First-principles data

S substituting for Cu at the Σ5 (310)[001] symmetric tilt grain boundary in θ-CuAl2, 0.91 nm² per solute atom
functional: r2SCAN meta-GGA
remark: not checked against measurements; the solute relaxes over 1 Å off that site
energy of the solute at its most stable segregation site minus that on a substitutional site in bulk CuAl2: -0.69 eV